Calculations on the (110) HgO₂Rb₂ surface (I4/mmm) (t_film = 5.8 Å) with r2SCAN+D4 yield a specific surface energy of 0.23 J m⁻².
Calculations on the (11-20) CoNi₃Pt₃ surface (R3m) (t_film = 5.3 Å) with PET-OMat-S (machine-learned potential) yield a specific surface energy of 2.29 J m⁻².
With GGA-PBEsol, we obtain for the (11-20) surface of La2SbSe (R-3m) (6.6 Å film) a specific surface energy of 1.01 J m⁻².
With r2SCAN meta-GGA, we obtain for the (110) surface of Rh2CoSe6 (C2/m) (7.2 Å film) a specific surface energy of 1.13 J m⁻².
With GGA-PBEsol, we obtain for the (11-20) CaNi₃Sr surface (P3m1) (t_film = 6.0 Å) a specific surface energy of 1.10 J m⁻².
With vdW-DF3-opt2, we obtain for the (11-20) surface of Hf2AlC MAX phase (P63/mmc) (8.1 Å film) (remark: doubtful: it includes the strain energy of another functional's geometry) a specific surface energy of 2.55 J m⁻².
Experiment gives Fe (bcc, Im-3m) a mean surface energy of 2.1 J/m². Calculations on the (001) surface of Fe (Fm-3m) (3.4 Å film) with r2SCAN meta-GGA (remark: doubtful: it includes the strain energy of another functional's geometry) yield a specific surface energy of 1.61 J m⁻².
Calculations on the (110) InPdTiZr surface (P4mm) (t_film = 12.8 Å) with HSE06 hybrid DFT (remark: doubtful: it includes the strain energy of another functional's geometry) yield a specific surface energy of 1.37 J m⁻².
Calculations on the (101) Fe₄Mn₃ surface (I4/mmm) (t_film = 8.2 Å) with PET-OMat-S (machine-learned potential) yield a specific surface energy of 2.56 J m⁻².
With r2SCAN meta-GGA, we obtain for the (11-20) surface of Hf4GeC2P (P-6m2) (8.3 Å film) a specific surface energy of 2.31 J m⁻².
With GGA-PBEsol, we obtain for the (100) surface of Ge2Te2S (Cmc21) (7.7 Å film) a specific surface energy of 0.29 J m⁻².
Calculations on the (100) surface of SrCoSi (P4/nmm) (5.8 Å film) with SevenNet-0 (machine-learned potential) yield a specific surface energy of 0.72 J m⁻².
Calculations on the (010) BNi₂Pt surface (Cmcm) (t_film = 8.3 Å) with HSE06 hybrid DFT (remark: doubtful: it includes the strain energy of another functional's geometry) yield a specific surface energy of 1.90 J m⁻².
With HISS, we obtain for the (100) CoNiPd surface (C2/m) (t_film = 10.6 Å) (remark: doubtful: it includes the strain energy of another functional's geometry) a specific surface energy of 1.32 J m⁻².
With BLYP, we obtain for the (110) surface of beta-PtO2 (Pnnm) (6.4 Å film) (remark: doubtful: it includes the strain energy of another functional's geometry) a specific surface energy of 0.92 J m⁻².
Calculations on the (010) surface of SrAu2Sn2 (P21/m) (6.9 Å film) with HSEsol (remark: doubtful: it includes the strain energy of another functional's geometry) yield a specific surface energy of 0.83 J m⁻².
With HSE06 hybrid DFT, we obtain for the (100) AlInZr₂ surface (I-4m2) (t_film = 6.2 Å) (remark: doubtful: it includes the strain energy of another functional's geometry) a specific surface energy of 1.75 J m⁻².
Calculations on the (10-10) surface of Sc2As (P-62m) (6.3 Å film) with MS-PBEl yield a specific surface energy of 1.06 J m⁻².
With r2SCAN meta-GGA, we obtain for the (001) surface of BaPd4Ge4 (I4/m) (4.8 Å film) a specific surface energy of 0.67 J m⁻².
Calculations on the (11-20) InKO₂ surface (P6₃/mmc) (t_film = 6.6 Å) with MACE-MPA-0+D3(BJ) (machine-learned potential) yield a specific surface energy of 1.01 J m⁻².
Calculations on the (100) CaIrRhSn₂ surface (P4/nmm) (t_film = 8.8 Å) with vdW-DF3-opt1 (remark: doubtful: it includes the strain energy of another functional's geometry) yield a specific surface energy of 1.13 J m⁻².
With GGA-PBEsol, we obtain for the (010) Au₄Cu₂Zn₃ surface (C2/m) (t_film = 5.7 Å) a specific surface energy of 1.35 J m⁻².
With HISS, we obtain for the (100) CSn₂Y₄ surface (I4/mmm) (t_film = 9.5 Å) (remark: doubtful: it includes the strain energy of another functional's geometry) a specific surface energy of 1.19 J m⁻².
With HSE06 hybrid DFT, we obtain for the (100) Nb₅Ta₆ surface (C2/m) (t_film = 5.9 Å) (remark: doubtful: it includes the strain energy of another functional's geometry) a specific surface energy of 2.77 J m⁻².